Q: What does SevenNet-0 (machine-learned potential) give for a neutral Fe vacancy defect (site 2 of 3) in rhombohedral Fe9NbTa2 in R-3m (36-atom supercell, referenced to the pure elements)?
A: The defect formation energy is 1.06 eV.